Compound; Symmetry; System; Functional; Remark; Result
Fe7Al; No. 139; Zn in dilute solid solution; DFT (r2SCAN); "it replaces Al; with a chemical potential of -0.83 eV for the replaced atom"; solution enthalpy referenced to the pure solute element 0.04 eV
Ca2Pd5Cu2In; No. 127; Mn in dilute solid solution; DFT (r2SCAN); "it replaces In; with a chemical potential of -0.93 eV for the replaced atom"; solution enthalpy referenced to the pure solute element 0.00 eV
L12 Ni3Pt; Pm-3m; dilute As solute; DFT (r2SCAN); "it replaces Pt; with a chemical potential of -0.36 eV for the replaced atom"; solution enthalpy referenced to the pure solute element -0.49 eV
Ni3B; Pnma; dilute Cu solute; DFT (r2SCAN); "it replaces Ni; with a chemical potential of -0.1 eV for the replaced atom"; solution enthalpy referenced to the pure solute element 0.18 eV
fct CoPt; -; Mg in dilute solid solution; DFT (r2SCAN); "it replaces Co; with a chemical potential of -0.1 eV for the replaced atom"; solution enthalpy referenced to the pure solute element -1.36 eV
ZrNi2Zn20; Fd-3m; dilute Si solute; DFT (r2SCAN); "it replaces Zn; with a chemical potential of -0.14 eV for the replaced atom"; solution enthalpy referenced to the pure solute element 0.25 eV
Au; -; Si in dilute solid solution; DFT (r2SCAN); it replaces Au; "solution enthalpy referenced to the pure solute element 0.94 eV; ΔH_soln (at solute saturation) 1.04 eV; ΔV -2.0 Å³ per solute atom; binding energy Eb of the most strongly bound adjacent solute–vacancy pair 0.22 eV"
tetragonal Mo2N; -; Si in dilute solid solution; DFT (r2SCAN); "it replaces Mo; with a chemical potential of 0.0 eV for the replaced atom"; solution enthalpy referenced to the pure solute element 0.81 eV